* CScTeY (P63mc): DFT (r2SCAN) (remark: doubtful) intrinsic resistivity at 300 K 93.4 μΩ-cm
* MgSn3 (I4/mmm): DFT (PBEsol) intrinsic resistivity at 300 K 18.8 μΩ-cm
* InTi3 (I4/mmm): DFT (PBEsol) intrinsic resistivity at 300 K 39.2 μΩ-cm
* MgZr3Ti2 (P4/mmm): DFT (PBEsol) intrinsic resistivity at 300 K 62.6 μΩ-cm